First-principles data

Within r2SCAN, InAu2Sb (Pm, monoclinic) (remark: doubtful: it includes the strain energy of another functional's geometry) is found to have an energy of mixing ΔE_mix (reference states: AuSb and AuIn, both in space group P21/m) of 6.895 meV per atom.